cubic diamond (C), substitutional Pd atom (Pd_C), charge 0, spin 1, about C3v symmetry, nucleus: C with 3 C at 1.50 to 1.51 Å and 1 Pd at 1.85 Å, 1.85 Å from the atom with the most spin by r²SCAN on HSE06 geometries (remark: in a test radical the isotropic part was over 25% off the all-electron value) => isotropic ¹³C hyperfine coupling a -6.31 MHz, axial ¹³C hyperfine coupling b (A∥ = a + 2b) -1.80 MHz
4H-SiC, Mg–F complex (Mg_Si–F_i), 4H polytype, charge +1, spin 1, on the quasi-cubic site of Si, about Cs symmetry, nucleus: C with 4 Si at 1.88 to 1.90 Å, 2.82 Å from the atom with the most spin, mean of 2 alike by PBEsol on HSE06 geometries => isotropic ¹³C hyperfine coupling a 4.77 MHz, axial ¹³C hyperfine coupling b (A∥ = a + 2b) 3.51 MHz, net spin on the atom (in its Voronoi cell) 0.064 electrons